## α-oxygen (O), pressurized to 4.5 GPa
DFT-LDA results
total magnetic moment per atom: 1.0 μB per atom

## Ca2PtAuP2 (No. 187)
SevenNet-0 (machine-learned potential) results
ΔE_f: -1.0 eV atom⁻¹

## PbHg2ZnTe4 (No. 160)
HSE results
calculated E_gap: 1.0 eV

## Zr2SSeTe2 (No. 156), +1.6% axial strain in the [11-20] direction
HSE12s+SOC results
electronic density of states near the Fermi level (within about 0.2 eV): 0.185 states/eV per atom